Computed values

hexagonal wurtzite AlN, at its own relaxed lattice constants
functional: r2SCAN+rVV10
mean Z*⊥(Al), perpendicular to c: 2.53 e
mean BEC of Al along c: 2.68 e
mean Z*⊥(N), perpendicular to c: -2.53 e
mean BEC of N along c: -2.68 e

wurtzite AlN with Mg on 8.33% of the cation sites and Hf on 8.33% of the cation sites, (0001) film at +2% biaxial strain, one quasi-random Al40Mg4Hf4N48 cell
functional: r2SCAN+rVV10
mean Z*⊥(Al), perpendicular to c: 2.57 e
mean BEC of Al along c: 2.76 e
mean Z*⊥(Mg), perpendicular to c: 1.83 e
mean BEC of Mg along c: 2.08 e
mean Z*⊥(Hf), perpendicular to c: 3.49 e
mean BEC of Hf along c: 4.16 e

La-substituted wurtzite Al0.83Sc0.17N (4.17% cation-site substitution), zero pressure, one Al38Sc8La2N48 SQS
functional: r2SCAN+rVV10
mean Z*⊥(Al), perpendicular to c: 2.60 e
mean BEC of Al along c: 2.71 e
mean Z*⊥(La), perpendicular to c: 3.76 e
mean BEC of La along c: 3.92 e
mean Z*⊥(Sc), perpendicular to c: 3.06 e
mean BEC of Sc along c: 3.22 e

wurtzite Al0.67Sc0.33N with Y on 16.7% of the cation sites, (0001) film at +1% biaxial strain, one quasi-random Al24Sc16Y8N48 cell
functional: r2SCAN+rVV10
mean Z*⊥(Al), perpendicular to c: 2.70 e
mean BEC of Al along c: 2.75 e
mean Z*⊥(Sc), perpendicular to c: 3.02 e
mean BEC of Sc along c: 3.35 e
mean Z*⊥(Y), perpendicular to c: 3.20 e
mean BEC of Y along c: 3.46 e

Gd-substituted wurtzite Al0.75Sc0.25N (4.17% cation-site substitution), zero pressure, one Al34Sc12Gd2N48 SQS
functional: r2SCAN+rVV10
mean Z*⊥(Al), perpendicular to c: 2.62 e
mean BEC of Al along c: 2.72 e
mean Z*⊥(Sc), perpendicular to c: 3.02 e
mean BEC of Sc along c: 3.27 e
mean Z*⊥(Gd), perpendicular to c: 3.26 e
mean BEC of Gd along c: 3.36 e

Ga-substituted wurtzite Al0.75Sc0.25N (25% cation-site substitution), zero pressure, one Al24Sc12Ga12N48 SQS
functional: r2SCAN+rVV10
mean Z*⊥(Al), perpendicular to c: 2.61 e
mean BEC of Al along c: 2.72 e
mean Z*⊥(Ga), perpendicular to c: 2.66 e
mean BEC of Ga along c: 2.79 e
mean Z*⊥(Sc), perpendicular to c: 3.01 e
mean BEC of Sc along c: 3.26 e

wurtzite AlN co-doped with Zn (12.5% of cation sites) and W (4.17% of cation sites), zero pressure, one Al40Zn6W2N48 SQS
functional: r2SCAN+rVV10
mean Z*⊥(Al), perpendicular to c: 2.61 e
mean BEC of Al along c: 2.76 e
mean Z*⊥(Zn), perpendicular to c: 1.81 e
mean BEC of Zn along c: 1.97 e
mean Z*⊥(W), perpendicular to c: 3.38 e
mean BEC of W along c: 4.43 e

wurtzite AlN co-doped with Be (16.7% of cation sites) and Ge (16.7% of cation sites), zero pressure, one Al32Be8Ge8N48 SQS
functional: r2SCAN+rVV10
mean Z*⊥(Al), perpendicular to c: 2.56 e
mean BEC of Al along c: 2.71 e
mean Z*⊥(Be), perpendicular to c: 1.81 e
mean BEC of Be along c: 1.86 e
mean Z*⊥(Ge), perpendicular to c: 3.01 e
mean BEC of Ge along c: 3.24 e

Al-doped monoclinic HfO2 (P21/c) with Al on 12.5% of cation sites and charge-compensating vacancies on 3.12% of O sites, εxx = εyy = 0% referred to the polar phase's (111) plane, this phase's own lowest-energy orientation, one SQS realization, Hf28Al4O62
functional: r2SCAN+rVV10
⟨Z*⟩ of Al: 3.26 e
⟨Z*⟩ of Hf: 5.09 e
⟨Z*⟩ of O: -2.51 e

tetragonal (P42/nmc) Hf0.5Zr0.5O2 with Al on 12.5% of the cation sites and compensating vacancies on 3.12% of the O sites, clamped to the polar phase's (111) plane at +2% biaxial strain, in its own lowest orientation, one quasi-random Hf14Zr14Al4O62 cell
functional: r2SCAN+rVV10
remark: the tetragonal cell is distorted, and is tetragonal only on average
⟨Z*⟩ of Al: 3.20 e
⟨Z*⟩ of Hf: 5.12 e
⟨Z*⟩ of Zr: 5.25 e
⟨Z*⟩ of O: -2.55 e

monoclinic (P21/c) HfO2 with Al on 6.25% of the cation sites and V on 6.25% of the cation sites, stress-free, one quasi-random Hf28Al2V2O64 cell
functional: r2SCAN+rVV10
⟨Z*⟩ of Al: 3.38 e
⟨Z*⟩ of Hf: 5.18 e
⟨Z*⟩ of V: 5.60 e
⟨Z*⟩ of O: -2.55 e

P42/nmc tetragonal Hf0.5Zr0.5O2, Al on 6.25% of cation sites, compensating O vacancies on 1.56% of O sites, εxx = εyy = +2% referred to the polar phase's (111) plane, this phase's own lowest-energy orientation, one SQS realization, Hf15Zr15Al2O63
functional: r2SCAN+rVV10
remark: the tetragonal cell is distorted, and is tetragonal only on average
⟨Z*⟩ of Al: 3.19 e
⟨Z*⟩ of Hf: 5.16 e
⟨Z*⟩ of Zr: 5.32 e
⟨Z*⟩ of O: -2.60 e

Nd-substituted wurtzite AlN (33.3% cation-site substitution), zero pressure, one Al32Nd16N48 SQS
functional: r2SCAN+rVV10
mean Z*⊥(Al), perpendicular to c: 2.65 e
mean BEC of Al along c: 2.75 e
mean Z*⊥(Nd), perpendicular to c: 3.49 e
mean BEC of Nd along c: 3.57 e
mean Z*⊥(N), perpendicular to c: -2.93 e
mean BEC of N along c: -3.02 e

wurtzite AlN co-doped with Mg (16.7% of cation sites) and Si (16.7% of cation sites), (0001) thin film under 0% biaxial strain, one quasirandom Al32Mg8Si8N48 supercell
functional: r2SCAN+rVV10
mean Z*⊥(Al), perpendicular to c: 2.55 e
mean BEC of Al along c: 2.70 e
mean Z*⊥(Mg), perpendicular to c: 1.83 e
mean BEC of Mg along c: 1.97 e
mean Z*⊥(Si), perpendicular to c: 3.09 e
mean BEC of Si along c: 3.17 e

P21/c-phase ZrO2 doped with aluminum (6.25% of cations), with oxygen vacancies on 1.56% of oxygen sites for charge compensation and on another 3.12% without compensation, zero pressure, one Zr30Al2O61 SQS
functional: r2SCAN+rVV10
⟨Z*⟩ of Al: 3.30 e
⟨Z*⟩ of Zr: 5.14 e
⟨Z*⟩ of O: -2.63 e

Hf-substituted wurtzite AlN (cation-site fraction 12.5%) with compensating cation vacancies (cation-site fraction 4.17%), zero pressure, one Al40Hf6N48 SQS
functional: r2SCAN+rVV10
mean Z*⊥(Al), perpendicular to c: 2.59 e
mean BEC of Al along c: 2.76 e
mean Z*⊥(Hf), perpendicular to c: 3.55 e
mean BEC of Hf along c: 4.13 e
mean Z*⊥(N), perpendicular to c: -2.61 e
mean BEC of N along c: -2.81 e